Computed values

Task: estimate the r²SCAN result for BaSrAgSb (F-43m).
Answer: 50th-percentile optical transition energy 0.939 eV

Task: estimate the DFT-LDA result for tetragonal LaScVAsO$_{8}$ (I-4m2).
Answer: 50th-percentile optical transition energy 7.217 eV

Task: estimate the evGW0@PBEsol result for rhombohedral La$_{4}$Cu$_{4}$S$_{7}$O (R3m).
Answer: 50th-percentile optical transition energy 6.132 eV

Task: estimate the B1WC result for cubic CuAgB$_{2}$C$_{8}$N$_{8}$ (F-43m).
Answer: 50th-percentile optical transition energy 9.431 eV

Q: What does mTASK give for rhombohedral boron monoselenide (R-3m)?
A: The 50th-percentile optical transition energy is 7.536 eV.

Q: What does TASK give for monoclinic ordered Ba$_{0.5}$Sr$_{0.5}$In$_{2}$O$_{4}$ (Pm)?
A: The 50th-percentile optical transition energy is 10.53 eV.

Q: What does r²SCAN give for orthorhombic Zn$_{2}$CdS$_{2}$Se (Cmc2$_{1}$)?
A: The 50th-percentile optical transition energy is 6.278 eV.

Task: estimate the GGA-PBEsol result for MgBeGe2P4 (C2).
Answer: 50th-percentile optical transition energy 4.142 eV and enthalpy of mixing ΔH$_{mix}$ from the I-42d end members MgGeP$_{2}$ and BeGeP$_{2}$ 45.81 meV per atom